According to LC-ωPBE-D3(BJ)/SMD//B3LYP-D4, the aqueous cleavage of the In-O bond of [In(OH)3-OSi(OH)3]⁻ (a cluster model of a silicate of In) by H3PO4 (3 further explicit waters, etchant at 1 mol/L, a path on which the metal first binds the new group) (remark: this method missed its lab check; in ωB97M-V/SMD it lies below a neighboring minimum, so is no barrier from that side; includes the metal's uptake of water; the metal may hold too few waters; forms with a further bridge, which can be much lower, were left out) has a Gibbs free energy of the second transition state (H transfer) relative to the separated reactants at 25 °C of -61.0 kJ/mol.
According to LC-ωPBE-D3(BJ)/SMD//B3LYP-D4, aqueous Si-Ge scission with OH⁻ as the etching species (Si(GeH$_3$)(SiH$_3$)(OH)-GeH$_3$ cluster for SiGe) (3 added explicit waters, c(etchant) = 1 mol/L, along the associative path) (remark: this method missed its lab check; no saddle was found, so a constrained structure stands in for it) has a ΔG of TS2 vs. separated reactants (Si–Ge cleavage, 25 °C) of 30.8 kJ/mol.
According to LC-ωPBE-D3(BJ)/SMD//B3LYP-D4, the aqueous cleavage of the In-As bond of In(OH)2(H2O)-AsH2 (a cluster model of InAs) by water (no further explicit waters, etchant at 1 mol/L, hydrolysis) (remark: this method missed its lab check; in ωB97M-V/SMD it lies below a neighboring minimum, so is no barrier from that side; includes the metal's uptake of water; the metal may hold too few waters) has a ΔG of TS2 vs. separated reactants (In–As cleavage, 25 °C) of 59.8 kJ/mol.
At the ωB97M-V/C-PCM//B3LYP-D4 level, aqueous HF etching of the Si–O bond in Si(C(CH$_3$)$_3$)(OH)$_2$-OSiH$_3$, a cluster model of a low-κ film or silane monolayer (3 added explicit waters, c(etchant) = 1 mol/L, along the associative path) (remark: this method missed its lab check; in ωB97M-V/SMD it lies below a neighboring minimum, so is no barrier from that side) shows a Gibbs free energy of the second transition state (H transfer) relative to the separated reactants at 25 °C of 68.7 kJ/mol and a Gibbs energy ΔG of the Si–O bond-breaking transition state TS3 at 25 °C referenced to infinitely separated reactants of 54.2 kJ/mol.
At the r2SCAN-D4/SMD//B3LYP-D4 level, Si(OSiH$_3$)(OH)$_2$–OSiH$_3$ + H2O (aqueous Si–O cleavage, SiO$_2$ cluster model) (model with 2 extra explicit waters, reacting associatively in pure water) (remark: this method missed its lab check; in ωB97M-V/SMD it lies below a neighboring minimum, so is no barrier from that side) shows a Gibbs free energy of the second transition state (H transfer) relative to the separated reactants at 25 °C of 72.7 kJ/mol and a G$_{rel}$ of TS3 (breaking Si···O bond, 2 H transfers, zero at separated reactants, 25 °C) of 72.0 kJ/mol.
At the PBE0-D3(BJ)/SMD//B3LYP-D4 level, Ga(OH)$_2$(H$_2$O)–AsH$_2$ + H2O (aqueous Ga–As cleavage, GaAs cluster model) (hydrolysis, 1 extra explicit water, pure water) (remark: this method missed its lab check; includes the metal's uptake of water; the metal may hold too few waters) shows a ΔG‡_TS2 vs. infinitely separated reactants, Ga-O formation with Ga-As scission, 25 °C of 47.5 kJ/mol.
At the PBE0-D3(BJ)/SMD//B3LYP-D4 level, H$_3$O⁺-mediated In–Sb bond hydrolysis in In(OH)$_2$(H$_2$O)–SbH$_2$ (InSb cluster model) in aqueous solution (1 M etchant, +3 explicit H2O, hydrolytic cleavage) (remark: this method missed its lab check; includes the metal's uptake of water; the metal may hold too few waters) shows a ΔG of TS2 vs. separated reactants (In–Sb cleavage, 25 °C) of 58.0 kJ/mol and a free energy of the product complex with respect to the isolated reactants at 25 °C of 38.9 kJ/mol.
According to ωB97M-V/C-PCM//B3LYP-D4, breaking of the Hf–O bond of cluster Hf(OH)$_3$–OY(OH)$_2$(H$_2$O) (model of doped or mixed HfO$_2$) by HF with H$_3$O⁺ in water (1 M pre-complexed etchant, +3 explicit H2O, new metal-ligand bond forms first) (remark: this method missed its lab check; in ωB97M-V/SMD it lies below a neighboring minimum, so is no barrier from that side; includes the metal's uptake of water; the metal may hold too few waters; forms with a further bridge, which can be much lower, were left out) has a Gibbs free energy of the second transition state (H transfer) relative to the separated reactants at 25 °C of -247.1 kJ/mol and a Gibbs energy ΔG of the Hf–O bond-breaking transition state TS3 at 25 °C referenced to infinitely separated reactants of -241.2 kJ/mol.